Computed values

Q: What does r²SCAN give for Pt2Zn in I4/mmm?
A: The electron-phonon resistivity at 300 K is 4.2 μΩ-cm.

Q: What does PBEsol give for YCu2Ge2 in I4/mmm?
A: The electron-phonon resistivity at 300 K is 12.6 μΩ-cm.

Q: What does r²SCAN give for intermetallic ThRhSn in P-62m, hexagonal?
A: The electron-phonon resistivity at 300 K is 45.8 μΩ-cm.

Q: What does r²SCAN give for YAl2Ge2 (yttrium aluminum germanide) in P-3m1, trigonal?
A: The electron-phonon resistivity at 300 K is 18.4 μΩ-cm.